{"compound": "Sn₂PtSe₆", "space_group": "P3̄m1, No. 164", "system": "-2.4% uniaxial strain along [11-20]", "method": "PET-MAD-S 1.6+D3(BJ) (machine-learned potential)", "strain energy [meV per atom]": 4.443, "uniaxial stress (+ tensile, − compressive) [GPa]": -2.474}
{"compound": "GaAlN2", "space_group": "P3m1", "system": "-2.25% uniaxial strain along [0001]", "method": "DFT-PBE", "strain energy [meV per atom]": 5.948, "uniaxial stress (+ tensile, − compressive) [GPa]": -7.382}
{"compound": "ScCu₃Se₃", "space_group": "R3̄, No. 148", "system": "at 15 GPa", "method": "vdW-DF", "directional harmonic mean hole mass ⟨1/m_h*⟩⁻¹ [m_e]": 0.304}
{"compound": "In₄GaAlSb₆", "space_group": "Cm, No. 8", "system": "+1% uniaxial strain along [100]", "method": "PET-OMat-S+D3(BJ) (machine-learned potential)", "strain energy [meV per atom]": 0.366, "uniaxial stress (+ tensile, − compressive) [GPa]": 0.362}
{"compound": "Li₂RhPtGa₄", "space_group": "R3̄m, No. 166", "system": "+2% biaxial strain in the (0001) plane", "method": "CHGNet 0.3.0 (machine-learned potential)", "mean atomic volume [Å^3/atom]": 14.6}
{"compound": "Sr₂ZrTiO₆", "space_group": "P4/mmm, No. 123", "method": "DFT-r2SCAN", "remark": "doubtful: it includes the strain energy of another functional's geometry", "formation energy per atom [eV atom⁻¹]": -3.51}
{"compound": "Li₂HfWSe₆", "space_group": "R3, No. 146", "method": "optB86b-vdW", "directional harmonic mean hole mass ⟨1/m_h*⟩⁻¹ [m_e]": 0.965}
{"compound": "Sn₂GeSe₆", "space_group": "P3̄1m, No. 162", "method": "GW (G₀W₀@PBE)", "calculated minimum direct band gap [eV]": 1.240}